First-principles data

gallium nitride (GaN), Re-on-Ga substitution (Re_Ga), charge +3, spin 1/2, about Cs symmetry, nucleus: Ga with 4 N at 1.91 to 2.05 Å, 3.28 Å from the atom with the most spin, mean of 4 alike by PBEsol on HSE06 geometries => e²qQ/h for ⁶⁹Ga 37.8 MHz, Voronoi spin population of the atom 0.013 electrons
monoclinic gallium oxide, Br-on-O substitution (Br_O), charge +2, spin 1/2, on the O site with 3 Ga at a mean 1.91 Å, about C1 symmetry, nucleus: Ga with 5 O at 1.90 to 2.07 Å and 1 Br at 2.49 Å, 3.83 Å from the atom with the most spin by r²SCAN on HSE06 geometries (remark: this charge is never the stable one) => e²qQ/h for ⁶⁹Ga -9.13 MHz, Voronoi spin population of the atom -0.001 electrons